{"formula": "Y3Mg2VS8", "sg": "R-3m, no. 166", "case": "calculated at 300 K", "xc": "r2SCAN", "phonon thermal conductivity (κ_ph) [W/mK]": 5.5, "κ_L (isotopically pure) [W/mK]": 5.5, "κ_ph with boundary scattering for 100 nm grains [W/mK]": 3.0, "lattice heat diffusivity [mm²/s]": 3.4, "isochoric volumetric heat capacity [MJ/(m³ K)]": 1.62, "heat-capacity-weighted anharmonic phonon linewidth as a percentage of frequency": 2.0}
{"formula": "TmCuB5O10", "sg": "Ibam, no. 72", "case": "calculated at 300 K", "xc": "r2SCAN", "median group velocity v_g of the heat carriers in the direction of maximum thermal conductivity [km s⁻¹]": 2.9, "median heat-carrier lifetime in the most thermally conductive direction [ps]": 4.3}